Simulation summary

When Cl occupying the oxygen site in a-InGaZnO4 (at an O site originally bonded to Ga at 1.83 Å, Zn at 1.93 Å, Zn at 1.96 Å) is calculated with r²SCAN (remark: a learned potential made the glass; not checked against measurements; one site in one model; one of its charges may have a lower form; includes a lasting rearrangement of the glass; in a larger cell the conduction band may take its electrons), the (+/-) thermodynamic transition level below the conduction band edge is -1.71 eV.
We ran DD-PBE0 on an interstitial O2 molecule in a-GaZnO with Ga:Zn = 1:1 (at a site beside a void where it rests at charge 0 as a triplet O2 molecule, with O bonded to Zn at 2.33 Å, and O bonded to no metal) (remark: a learned potential made the glass; not checked against measurements, and a related check on crystals missed; one site in one model) and found that its (0/-) thermodynamic transition level below the conduction band edge is 1.97 eV.
When O interstitial in amorphous In-Ga-Zn-O (In:Ga:Zn = 2:3:1) (at a site where it rests at charge 0 as a peroxide ion, with O bonded to Ga at 1.90 Å, In at 2.16 Å, and O bonded to Ga at 1.94 Å, Zn at 2.18 Å) is calculated with HSE06 (relaxed in HSE06) (remark: a learned potential made the glass; not checked against measurements, and a related check on crystals missed; the RPA puts such levels lower in energy; one site in one model; includes a lasting rearrangement of the glass), the (0/2-) thermodynamic transition level below the conduction band edge is 1.40 eV.
We ran HISS on O interstitial in amorphous Ga-Zn-O (Ga:Zn = 1:2) (mean over sites) (remark: a learned potential made the glass; not checked against measurements, and a related check on crystals missed) and found that its (0/2-) thermodynamic transition level below the conduction band edge is 1.74 eV and its (0/2-) thermodynamic transition level above the valence band edge is 1.93 eV.
We ran HSE on a fluorine-for-oxygen substitution in ordered Hf0.5Zr0.5O2 [Cmmm] (on the 4g site with 1 Hf + 2 Zr neighbours at a mean 2.10 Å) (remark: a lower state may be missing; a charge may not be stable; the carriers may be the host's own; the host's gap may be too narrow; this method missed its lab check) and found that its (0/-) thermodynamic transition level below the conduction band edge is 0.10 eV.
When O interstitial in amorphous In-Ga-Zn-O (In:Ga:Zn = 5:1:6) (at a site where it rests at charge 0 as a peroxide ion, with O bonded to Zn at 1.97 Å, Zn at 1.99 Å, and O bonded to In at 2.15 Å, In at 2.24 Å) is calculated with HSE (remark: a learned potential made the glass; not checked against measurements, and a related check on crystals missed; a single hole may be bound too weakly; one site in one model; a lower form of another sort isn't counted), the (0/-) thermodynamic transition level below the conduction band edge is -0.11 eV.
When interstitial Ti in alpha-AlF3 [R-3c] is calculated with DD-RSH-CAM (remark: a lower state may be missing; less sure for a partly filled d or f shell; a charge may not be stable; the host's gap may be too wide; this method missed its lab check), the (2-/3-) thermodynamic transition level below the conduction band edge is 0.16 eV.
We ran HSE on a-InGaZnO (In:Ga:Zn = 10:1:1) with one O atom replaced by F (at an O site originally bonded to Zn at 2.03 Å, In at 2.13 Å, In at 2.16 Å, In at 2.37 Å) (remark: a learned potential made the glass; not checked against measurements; one site in one model; one of its charges may have a lower form; includes a lasting rearrangement of the glass) and found that its (+/-) thermodynamic transition level below the conduction band edge is -0.75 eV.
We ran HSE on V_OH defect (one H inside an O vacancy) in a-In-Ga-Sn-O with In:Ga:Sn = 4:1:1 (mean over sites) (remark: a learned potential made the glass; not checked against measurements; the RPA puts such levels lower in energy; some of its traps are shallow in r2SCAN, and may ionise in a larger cell; leaves out sites that trap nothing; at some sites another trap is over 1 eV lower) and found that its (+/-) thermodynamic transition level below the conduction band edge is -0.92 eV and its +1/-1 defect level depth below the conduction band edge (positive = below EC), after any hop to a lower-energy site in each charge state is -1.14 eV.
We ran HISS on amorphous gallium zinc oxide (1:5 Ga:Zn) with one O replaced by Cl (at an O site originally bonded to Zn at 1.82 Å, Zn at 2.05 Å, Zn at 2.12 Å, Zn at 2.18 Å) (remark: a learned potential made the glass; not checked against measurements; one site in one model; one of its charges may have a lower form; includes a lasting rearrangement of the glass) and found that its (+/-) thermodynamic transition level below the conduction band edge is -0.44 eV.
When amorphous indium zinc oxide (5:1 In:Zn) with one O replaced by N (at an O site originally bonded to In at 2.05 Å, In at 2.09 Å, In at 2.09 Å) is calculated with HSE (remark: a learned potential made the glass; not checked against measurements, and a related check on crystals missed; a single hole may be bound too weakly; one site in one model; may include the glass's own relaxation; includes a lasting rearrangement of the glass), the donor ionization energy (+/0) is -0.04 eV, the (0/-) thermodynamic transition level below the conduction band edge is 0.70 eV, the (+/0) thermodynamic transition level above the valence band edge is 1.79 eV and the acceptor ionization energy (0/-) is 1.06 eV.
When a zirconium-for-lead substitution in macedonite (lead titanate) is calculated with HSE (remark: less sure for a partly filled d or f shell; the host's gap is unsure), the (2+/+) thermodynamic transition level below the conduction band edge is 0.39 eV.
We ran HSE06 (relaxed in HSE06) on H interstitial in amorphous In-Sn-O (In:Sn = 5:1) (155-atom sample no. 5) (remark: a learned potential made the glass; not checked against measurements; the RPA puts such levels lower in energy) and found that its charge transition level ε(+1/-1) below the CBM using the lowest-energy site of each charge state (-1 state restricted to the hydride) is -1.59 eV and its thermodynamic (+1/-1) level measured downwards from the conduction band minimum, with the site optimized separately for each charge state is -1.22 eV.
We ran DD-RSH-CAM on a lanthanum-for-molybdenum substitution in 2H-molybdenum disulfide (remark: not converged with the cell's size; less sure for a partly filled d or f shell; the carriers may be the host's own; this method missed its lab check) and found that its (-/2-) thermodynamic transition level below the conduction band edge is 0.70 eV.
We ran HSE on an O vacancy holding one H in amorphous In-Si oxide (In:Si = 5:1) (mean over sites) (remark: a learned potential made the glass; not checked against measurements; the RPA puts such levels lower in energy; some of its traps are shallow in r2SCAN, and may ionise in a larger cell; leaves out sites that trap nothing; at some sites another trap is over 1 eV lower) and found that its (+/-) thermodynamic transition level below the conduction band edge is -0.97 eV and its +1/-1 defect level depth below the conduction band edge (positive = below EC), after any hop to a lower-energy site in each charge state is -1.15 eV.
When H interstitial in amorphous In-Mg-O (In:Mg = 5:1) (145-atom sample no. 5) is calculated with HISS (remark: a learned potential made the glass; not checked against measurements), the charge transition level ε(+1/-1) below the CBM using the lowest-energy site of each charge state (-1 state restricted to the hydride) is -0.95 eV and the thermodynamic (+1/-1) level measured downwards from the conduction band minimum, with the site optimized separately for each charge state is -0.79 eV.